Computed values

Task: estimate the r2SCAN result for a Zn atom (bonded to 4 O; 3.59 Å from the defect) at an O vacancy (charge +2; the missing O was bonded to 2 In, 1 Ga and 1 Zn; nearest metals Ga at 2.1 Å, In at 2.2 Å, In at 2.7 Å, Zn at 2.9 Å and Ga at 3.1 Å) in low-density a-InGaZnO$_4$ model with ρ = 4.75 g·cm⁻³ (remark: such values missed their lab check; a learned potential made the glass; includes a lasting rearrangement of the glass).
Answer: ⁶⁷Zn quadrupole coupling C_Q (eQV_zz/h) -17.5 MHz and quadrupolar asymmetry 0.87